DFT results

Crystal  Space group  Method  Rigidity modulus [GPa]  Tensile modulus [GPa]
Y4AsTe3  Cmmm  GGA-PBEsol  36  92
YScV2O8  I-4m2  r2SCAN+U  54  145
ZrSnO3  R-3  r²SCAN  20  48
pyrite-type PbO2  Pa-3  r²SCAN  65  171